crystal & system & method & Q$_{Bader}$ of N (ground state) [e] & final-state partial charge on N from Bader analysis, including the charge of the core hole [e] \\
\hline
(0001)-oriented β-Si$_{3}$N$_{4}$ with surface concentrations of 6.0 × 10¹⁴ NH$_{2}$/cm² and 6.0 × 10¹⁴ NH/cm² & surface N atom (bonded to 2 H and Si, and to B of the adsorbate; donating an H bond to N; level with the adsorbate-free surface's top heavy atom) beside intact adsorbed BMe3, surface coverage 0.67 nm⁻² & r2SCAN on r2SCAN+rVV10 geometries & -1.66 & -1.48 \\